DFT results

At the SevenNet-0 (machine-learned potential) level, Cd2BiBr (P3m1) shows a single-crystal elastic constant C44 of 7.97 GPa, a Poisson's ratio (Hill) of 0.401, a longitudinal wave velocity of the polycrystalline aggregate of 2.777 km s⁻¹, an isotropic aggregate VS of 1.128 km s⁻¹ and a Debye temperature from elastic constants of 113.2 K.
According to PET-OMAD-S (machine-learned potential), Sn2CdSe3 (P-3m1, #164) has a single-crystal elastic constant C44 of 27.95 GPa, a Poisson's ratio (Hill) of 0.339, a longitudinal wave velocity of the polycrystalline aggregate of 3.571 km s⁻¹, an isotropic aggregate VS of 1.763 km s⁻¹ and a Debye temperature from elastic constants of 201.6 K.